Calculated properties

NbN on SiGe (110); r²SCAN with HSE06 band edges (remark: this method failed its lab check); n-type barrier height: 0.75 eV; p-type barrier height: 0.28 eV
Ni (111) deposited on AlN (10−10) (wurtzite structure); r²SCAN+rVV10 with HSE06 band edges; n-type barrier height: 3.17 eV
Yb3Ge5 on c-BN(110); r²SCAN with HSE06 band edges (remark: this method failed its lab check); n-type barrier height: 1.87 eV; p-type barrier height: 3.91 eV
Rh (001) deposited on AlN (11−20) (wurtzite structure); r²SCAN+rVV10 with HSE06 band edges; n-type barrier height: 3.33 eV